DFT results

According to PBEsol, Ta2HfW5 in P-4m2 has a phonon-limited resistivity at 300 K of 8 μΩ cm. According to r2SCAN, Sr₂Si₃Al₅ in P-4m2, tetragonal has a phonon-limited resistivity at 300 K of 25 μΩ cm. At the PBEsol level, YZrB₄ in P6/mmm, hexagonal shows a phonon-limited resistivity at 300 K of 8 μΩ cm. At the PBEsol level, Mo₂PtRh in Pmm2, orthorhombic shows a phonon-limited resistivity at 300 K of 10 μΩ cm. According to r2SCAN, CuAlSn in F-43m, cubic has a phonon-limited resistivity at 300 K of 8 μΩ cm. At the r2SCAN level, RhZnSn in F-43m, cubic shows a phonon-limited resistivity at 300 K of 12 μΩ cm. At the PBEsol level, VNiGa in I4mm, tetragonal shows a phonon-limited resistivity at 300 K of 22 μΩ cm. According to PBEsol, ScZnIn₂ in P4/mmm, tetragonal has a phonon-limited resistivity at 300 K of 10 μΩ cm.